Computed values

At the rev-vdW-DF2 level, the F-transfer step from adsorbed Mo(PF)F to the Mo(110) surface, Mo(PF)F* → Mo(PF)* + F* (remark: this method puts whole depositions too far uphill) shows a reaction energy E_rxn, non-interacting separate adsorbates of 0.33 eV.

At the optB88-vdW//rev-vdW-DF2 level, the reaction Ru(dmpd)2* + H* → Ru(dmpd)* + Hdmpd* on Ru(10-15) (Hdmpd: 2,4-dimethyl-1,3-pentadiene, dmpd: 2,4-dimethylpentadienyl) (remark: this method puts whole depositions too far uphill) shows a reaction energy E_rxn, non-interacting separate adsorbates of -1.90 eV.